DFT results

Task: estimate the DFT-r2SCAN result for CoAlGe in Pnma.
Answer: shear modulus G 76.6 GPa, E 194 GPa, Poisson ratio (ν) 0.26, density 6.18 g/cm3, bulk modulus 134 GPa and universal elastic anisotropy index 0.27

Task: estimate the r2SCAN+rVV10 result for BaPtP in P21/c, #14.
Answer: average volume of barium atoms by Bader partitioning 26.8 Å3, average volume of platinum atoms by Bader partitioning 25.2 Å3 and average volume of phosphorus atoms by Bader partitioning 22.4 Å3